Computed values

W3Se4 [R-3] | r2SCAN+rVV10 | formation energy per atom -0.37 eV per atom
BeS [Pnma] | rev-vdW-DF2 | magnetization M 0.00 μB/atom
Ra3Ba13O16 (1 0 0) [Im-3m] | r²SCAN | surface energy per unit area 0.40 J/m^2
CsAl3Sb2Te2 [R3m] | HSE06+D3 | volume 32.6 A^3/atom
In31MoSe40S8 (0 0 1) [P1] | r2SCAN+rVV10 (remark: may be polar) | surface energy per unit area 0.45 J/m^2
BaSr2(O2)3 [P-1] | derived from HSE06, and from the study of self-trapping (r2SCAN, with the carrier's self-interaction removed), with any spin-orbit correction | calculated energy gap, corrected for any spin-orbit coupling, minus the depth of the self-trapped hole (STH) state measured from the VBM 1.99 eV
BaSr2Mg6N6 (2-1-11) [P-31m] | band alignment in G0W0 (on r2SCAN's bands) | G₀W₀ ionisation potential (IP) 3.71 eV | one-shot GW electron affinity at the most stable facet 0.67 eV
NiAs-type MgPo [P6_3/mmc] | r2SCAN+rVV10 | formation energy per atom -0.72 eV per atom